At the PBEsol level, neutral F_i in trigonal Si3CGe2 in P3m1 (supercell of 24 atoms) shows a largest shift of a host atom of 1.034 Å.